WMoGeSi$_{3}$ (space group Pm, monoclinic) by GGA-PBEsol => formation energy per atom -0.42 eV/atom
Co$_{6}$Pd (space group P-3m1, trigonal) by GGA-PBEsol => formation energy per atom 0.06 eV/atom
Cu2Zn (space group I4/mmm) by PET-OMAD-S (machine-learned potential) => formation energy per atom -0.07 eV/atom
BIn$_{2}$N$_{3}$ (space group P3m1, trigonal) by DFT-LDA => formation energy per atom -0.06 eV/atom